First-principles data

SrSnO3/YScO3 on YScO3(001); a dielectric-dependent hybrid + spin-orbit coupling; valence band lineup (SrSnO3 measured from YScO3) -0.912 eV; theoretical bandgap of SrSnO3 4.598 eV; theoretical bandgap of YScO3 6.718 eV
MgSiAs2 (101) on a CdGeAs2 (101) substrate, coincidence cell 2; r2SCAN+rVV10; interface separation work (W_sep) 1.63 J m-2; minimum distance across the interface 2.36 Å; interface dipole potential step -0.24 eV